DFT results

AgInGeTe2S2 [#5] | LC-ωPBE (remark: doubtful: it includes the strain energy of another functional's geometry) | mixing energy relative to AgInGeS4 and AgInGeTe4 in the I-4 structure: 20.33 meV atom⁻¹